First-principles data

Calculations on La8PdTa6WO32 (P1, no. 1) with r2SCANh yield a volume per atom of 13.5 Å³/atom.
Calculations on AgCo3O6 (Cmcm, no. 63) with DFT (r2SCAN) yield a volume per atom of 12.3 Å³/atom.
With DFT (r2SCAN), we obtain for HfPt11B3 (P-6m2, no. 187) a volume per atom of 14.1 Å³/atom.
Calculations on Ca3MoO6 (R-3, no. 148) with r2SCAN+rVV10 yield a total magnetic moment per atom of 0.00 μ_B/atom.
With DFT (r2SCAN), we obtain for WS3 (tungsten trisulfide) (Im-3, no. 204) a formation enthalpy of -0.36 eV per atom.
Calculations on LiBiSe2 (C2/c, no. 15) with r2SCAN+rVV10 yield a D_calc of 6.44 g/cm^3, a formation energy with respect to competing phases of 9 meV atom⁻¹ and a cohesive energy per atom of 3.21 eV per atom.
With r2SCAN+U, we obtain for Mn2InSbO6 (P-1, no. 2) a formation enthalpy of -1.92 eV per atom.
Calculations on the CuPS (100) surface (Pnma, no. 62) with DFT (r2SCAN) yield a surface energy of 0.47 J/m^2.
With DFT (r2SCAN), we obtain for Co2GeAs3 (P2_1, no. 4) a D_calc of 7.55 g/cm^3, a formation energy with respect to competing phases of 23 meV atom⁻¹, a cohesive energy per atom of 3.86 eV per atom and a density of states at the Fermi level of 0.04 per eV per atom.
With r2SCAN+rVV10, we obtain for Ba2MnPd2 (P-3m1, no. 164) a theoretical electronic band gap of 0.00 eV.
Calculations on the Ti4Ge3Si (014) surface (P2_1/m, no. 11) with DFT (r2SCAN) yield an electron work function of 4.37 eV.
With DFT (r2SCAN), we obtain for La4Si4O13 (P21) a formation enthalpy of -3.40 eV per atom.
Calculations on Na2Pd2In (P-3m1) with r2SCAN+rVV10 yield a K_0 of 43 GPa.
Calculations on the Ni5Pt3 (112) surface (P4/mmm, no. 123) with DFT (r2SCAN) yield an electron work function of 4.96 eV.
With DFT (r2SCAN), we obtain for Nb2FeAl3 (P63/mmc) a D_calc of 5.92 g/cm^3, a formation energy with respect to competing phases of -31 meV atom⁻¹, a cohesive energy per atom of 5.12 eV per atom and a density of states at the Fermi level of 0.34 per eV per atom.
Calculations on the Cs3Al12O4N10 (001) surface (P-42m, no. 111) with r2SCAN+rVV10 yield an electron work function of 2.11 eV.